| formula | space group | case | method | remark | result |
|---|---|---|---|---|---|
| tetragonal ZnAg2Ba2O2S2 | I4/mmm, tetragonal | - | PBEsol | - | lowest ω_opt(Γ) (< 0 if imaginary) 48.96 cm-1 |
| orthorhombic Mg2BeTe3 | Cmc21, orthorhombic | - | r²SCAN | - | E_onset (α = 10 μm⁻¹) 3.842 eV; reflectance at 589 nm 19.50 %; optical constant n at 589 nm 2.582; extinction coefficient at 193 nm 2.414 |
| orthorhombic CuInO | Cmme, orthorhombic | - | MACE-MPA-0 (machine-learned potential) | - | enthalpy of formation -0.5 eV per atom |
| cubic NbHfSrNaO6 | F-43m, cubic | (001)-plane biaxial strain: +3% | r²SCAN | - | ρ 5.777 g cm⁻³; mean nearest-neighbor separation 2.179 Å; min. Sr–1NN distance 2.878 Å; longest Sr–X distance (X = first-shell neighbor) 2.936 Å; relative change in the (001) interplanar spacing -1.158 % |
| cubic GaVF3 | Pm-3m, cubic | - | HSE06 | doubtful: it includes the strain energy of another functional's geometry | enthalpy of formation -2.5 eV per atom |
| hexagonal InTi4N2S | P-6m2, hexagonal | +2.4% biaxial (11-20) strain at constant perpendicular cell length | r²SCAN | - | mean nearest-neighbor separation 2.283 Å; min. Ti–1NN distance 2.094 Å; longest Ti–X distance (X = first-shell neighbor) 2.171 Å |
| orthorhombic NiCo3Ca2Si4 | C222, orthorhombic | - | PET-OMat-S (machine-learned potential) | - | enthalpy of formation -0.6 eV per atom |
| hexagonal NbWTa2Se8 | P-6m2, hexagonal | - | LDA | doubtful: it includes the strain energy of another functional's geometry | enthalpy of formation -0.7 eV per atom |